First-principles data

| compound | space group | system | functional | result |
|---|---|---|---|---|
| tetragonal Zn4PdPt5 | P4/mmm | - | PBEsol | elastic stiffness constant C33 252.1 GPa; elastic stiffness constant C44 91.44 GPa; isotropic Poisson ratio (VRH) 0.342; longitudinal acoustic velocity (polycrystalline average) 4.434 km s⁻¹; speed of sound (shear waves, polycrystal) 2.170 km s⁻¹; Debye temperature from elastic wave velocities 300.2 K |
| tetragonal TlNa2PS4(100) surface | I-42m | thickness t = 7.0 Å | SOGGA | conduction band minimum below the vacuum level 3.22 eV |